Calculated properties

Compound	Case	Method	Remark	Quadrupole coupling C_Q of ⁷¹Ga [MHz]	Field-gradient asymmetry η
InGaZnO<sub>4</sub> in the amorphous phase	Ga atom (bonded to 4 O; 3.43 Å from the defect) at an O vacancy (charge +2; the missing O was bonded to 3 In and 1 Ga; nearest metals Ga at 2.1 Å, In at 2.3 Å, In at 2.4 Å, In at 2.5 Å and Zn at 3.1 Å)	r²SCAN	such values missed their lab check; a learned potential made the glass; includes a lasting rearrangement of the glass	24.2	0.88